First-principles data

## AlRh2Ta in I4/mmm, no. 139
LDA results
mean density of states in a window of roughly ±0.2 eV centred on E_F: 0.489 states/eV per atom
⟨v_F⟩: 3.483 10⁵ m/s

## Al4CoY2Ge2(001) surface in I4/mmm, no. 139, 9.7-Å-thick slab
N12 results
mean density of states in a window of roughly ±0.2 eV centred on E_F: 0.595 states/eV per atom

## VHfTaC3 in I4mm, (110) surface, 6.6 Å film
PBEsol results
mean density of states in a window of roughly ±0.2 eV centred on E_F: 0.365 states/eV per atom

## Nb2CuSe6 in C2/m, no. 12
rVV10 results
mean density of states in a window of roughly ±0.2 eV centred on E_F: 0.388 states/eV per atom
G_H: 16.22 GPa
Young's modulus E in the Hill approximation: 42.81 GPa
Poisson's ratio (Voigt–Reuss–Hill average): 0.320

## ScYMg(001) surface in P4/nmm, no. 129, 13.8-Å-thick slab
r2SCAN results
mean density of states in a window of roughly ±0.2 eV centred on E_F: 1.954 states/eV per atom

## GaAuZr4N2 in P-6m2, no. 187
r2SCAN results
mean density of states in a window of roughly ±0.2 eV centred on E_F: 0.415 states/eV per atom

## cubic potassium hexabromoiridate
r2SCAN+SOC results
mean density of states in a window of roughly ±0.2 eV centred on E_F: 0.507 states/eV per atom

## Ni2Ti2GeSi(110) surface in Pmc2_1, no. 26, 9.7-Å-thick slab
PBEsol results
mean density of states in a window of roughly ±0.2 eV centred on E_F: 0.861 states/eV per atom

## RuLaSi2(010) surface in P2_1/m, no. 11, 8.2-Å-thick slab
vdW-DF2 results
mean density of states in a window of roughly ±0.2 eV centred on E_F: 0.600 states/eV per atom

## Cu8In in I4/mmm, (100) surface, 11.6 Å film
r2SCAN+D3(BJ) results
mean density of states in a window of roughly ±0.2 eV centred on E_F: 0.331 states/eV per atom

## Ag3Te(11-20) surface in P6_3/mmc, no. 194, 9.2-Å-thick slab
r2SCAN results
mean density of states in a window of roughly ±0.2 eV centred on E_F: 0.240 states/eV per atom

## FeMnB2(010) surface in Amm2, no. 38, 5.8-Å-thick slab
PBEsol results
mean density of states in a window of roughly ±0.2 eV centred on E_F: 0.624 states/eV per atom
spin polarization near the Fermi level: -24.23 %
maximum local spin moment: 2.746 μB

## AgAuScY, (110)-oriented film, roughly 10 Å in thickness, outermost Ag sites occupied by Zn
PBEsol results
mean density of states in a window of roughly ±0.2 eV centred on E_F: 0.976 states/eV per atom

## MoTaSi(10-10) surface in P-62m, no. 189, 11.9-Å-thick slab
r2SCAN+SOC results
mean density of states in a window of roughly ±0.2 eV centred on E_F: 0.497 states/eV per atom

## NiVGe(110) surface in Pnma, no. 62, 9.3-Å-thick slab
PBEsol results
mean density of states in a window of roughly ±0.2 eV centred on E_F: 0.971 states/eV per atom

## Nb2WMo6 in C2/m, (110) surface, 8.4 Å film
WC results
mean density of states in a window of roughly ±0.2 eV centred on E_F: 0.910 states/eV per atom

## Y3Te2Se in I4/mmm, (100) surface, 8.4 Å film
PBEsol results
mean density of states in a window of roughly ±0.2 eV centred on E_F: 0.752 states/eV per atom

## Zn2AgSc(110) surface in F-43m, no. 216, 9.0-Å-thick slab
PBEsol results
mean density of states in a window of roughly ±0.2 eV centred on E_F: 0.528 states/eV per atom

## In4Rh2Ir, (10-11)-oriented film, thickness t ≈ 8 Å (ordered-cell indices), Al substitution at the outermost In sites
r2SCAN results
mean density of states in a window of roughly ±0.2 eV centred on E_F: 0.489 states/eV per atom

## MoCS(010) surface in Cmc2_1, no. 36, 10.1-Å-thick slab
LDA results
mean density of states in a window of roughly ±0.2 eV centred on E_F: 0.317 states/eV per atom

## Al4Ir5Hf(110) surface in P4/mmm, no. 123, 8.4-Å-thick slab
PBEsol results
mean density of states in a window of roughly ±0.2 eV centred on E_F: 0.608 states/eV per atom

## Cu3RuY4(110) surface in P4/mmm, no. 123, 9.6-Å-thick slab
r2SCAN results
mean density of states in a window of roughly ±0.2 eV centred on E_F: 0.802 states/eV per atom

## Cu2BaSi(10-10) surface in P6_3/mmc, no. 194, 7.2-Å-thick slab
r2SCAN+SOC results
remark: doubtful
mean density of states in a window of roughly ±0.2 eV centred on E_F: 0.273 states/eV per atom

## MgBi2 in C2/m
PBEsol results
mean density of states in a window of roughly ±0.2 eV centred on E_F: 0.415 states/eV per atom

## MoWTa(100) surface in I4mm, no. 107, 12.7-Å-thick slab
HISS+SOC results
mean density of states in a window of roughly ±0.2 eV centred on E_F: 0.540 states/eV per atom

## Hf4CuZn in P4/mmm, (110) surface, 6.7 Å film
TM results
mean density of states in a window of roughly ±0.2 eV centred on E_F: 1.292 states/eV per atom

## alpha-iron disilicide(101) surface, 7.1-Å-thick slab
r2SCAN results
mean density of states in a window of roughly ±0.2 eV centred on E_F: 0.389 states/eV per atom

## Sc4SnBiN2 in P-6m2
HSE12s results
mean density of states in a window of roughly ±0.2 eV centred on E_F: 0.405 states/eV per atom

## Sn3In8(100) surface in C2/m, no. 12, 5.1-Å-thick slab
vdW-DF results
mean density of states in a window of roughly ±0.2 eV centred on E_F: 0.582 states/eV per atom

## AlCu2Pd(110) surface in F-43m, no. 216, 8.3-Å-thick slab
LDA results
remark: doubtful
mean density of states in a window of roughly ±0.2 eV centred on E_F: 0.295 states/eV per atom

## Mn4MoV5 in P4/mmm, no. 123
PBEsol results
mean density of states in a window of roughly ±0.2 eV centred on E_F: 0.604 states/eV per atom
G_H: 98.27 GPa
Young's modulus E in the Hill approximation: 261.6 GPa
second-order elastic constant C11: 468.3 GPa
second-order elastic constant C12: 154.0 GPa
second-order elastic constant C13: 152.4 GPa

## Mo8W2Nb(001) surface in C2/m, no. 12, 11.9-Å-thick slab
PBEsol results
mean density of states in a window of roughly ±0.2 eV centred on E_F: 0.690 states/eV per atom